Computed values

NaLiMgSe₂ [P3m1] by DFT (r2SCAN) => ⟨q_Bader⟩(Na) 0.86 e, ⟨q_Bader⟩(Li) 0.88 e, ⟨q_Bader⟩(Mg) 1.64 e, ⟨q_Bader⟩(Se) -1.69 e
UOI₃ [C2/m] by r2SCAN+rVV10 => ⟨q_Bader⟩(U) 2.35 e, ⟨q_Bader⟩(O) -1.18 e, ⟨q_Bader⟩(I) -0.39 e
TiTa3N4 [Pm-3m] by DFT (r2SCAN) => ⟨q_Bader⟩(Ti) 1.68 e, ⟨q_Bader⟩(Ta) 2.01 e, ⟨q_Bader⟩(N) -1.93 e
LaNi₂Ge [R3̄m] by DFT (r2SCAN) => ⟨q_Bader⟩(La) 1.44 e, ⟨q_Bader⟩(Ni) -0.51 e, ⟨q_Bader⟩(Ge) -0.42 e
Sr2In3 [Cmce] by DFT (r2SCAN) => ⟨q_Bader⟩(Sr) 1.32 e, ⟨q_Bader⟩(In) -0.88 e
Na₂SeF₆ [P3̄1m] by DFT (r2SCAN) => ⟨q_Bader⟩(Na) 0.91 e, ⟨q_Bader⟩(Se) 2.37 e, ⟨q_Bader⟩(F) -0.70 e
V₂Ni₃Pt₄ [C2/m] by DFT (r2SCAN) => ⟨q_Bader⟩(V) 1.35 e, ⟨q_Bader⟩(Ni) 0.05 e, ⟨q_Bader⟩(Pt) -0.72 e
Sr₂Au₇In₂ [C2/m] by DFT (r2SCAN) => ⟨q_Bader⟩(Sr) 1.45 e, ⟨q_Bader⟩(Au) -0.57 e, ⟨q_Bader⟩(In) 0.56 e